Simulation summary

compound & system & method & effective coordination number of Ce & mean bond length of Ce [Å] & effective coordination number of Hf & mean bond length of Hf [Å] & effective coordination number of O & mean bond length of O [Å] \\
\hline
HfO$_2$ with the monoclinic P21/c structure and 6.25% cationic substitution by Ce & clamped to the polar phase's (001) plane at +1% biaxial strain, in its own lowest orientation, one quasi-random Hf30Ce2O64 cell & r2SCAN+rVV10 & 6.7 & 2.255 & 6.8 & 2.137 & 3.4 & 2.143 \\